When ordered GaSb0.75As0.25 (space group Pmn21) (start: r²SCAN) is calculated with G₀W₀@r2SCAN, the minimum over k of E_c(k) − E_v(k) in r2SCAN-based G0W0 is 0.76 eV and the lowest direct bandgap relative to the fundamental bandgap (one-shot GW from r2SCAN) is 0.00 eV. As measured, GaSb0.75As0.25 (alloy, F-43m) has a band gap of 0.68 eV (polycrystal, 300 K, optical).
We ran LDA on Pd5PbBi (space group Cm) and found that its net magnetic moment μ is 0.00 μ_B/atom.
When BaHf2SnS6 (space group P21/m) is calculated with r2SCAN+rVV10, the volume per atom is 23.5 Å³ per atom.
When VO[BO2F(OH)] (space group P-1) is calculated with r2SCAN+U+rVV10, the bulk modulus B_0 is 28 GPa.